| compound | symmetry | functional | remark | formation energy referenced to the P4/mmm phases of CoPd2Al3 and RuPd2Al3 [meV atom⁻¹] |
|---|---|---|---|---|
| CoRuPd4Al6 | I4/mmm | LDA | doubtful: the cell and its end members may not have kept one structure | 5.113 |